Compound  Symmetry  Theory  Magnetic moment per atom [Bohr magnetons per atom]
Na2SrPuSe4  P2/m  r2SCAN+rVV10  0.00
CsPuNbO6  Imma  r2SCAN  0.00
Ba2CrTaO6  Fm-3m  r2SCAN+U  0.00
Mn2NiRhN  P4/mmm  r2SCAN  0.00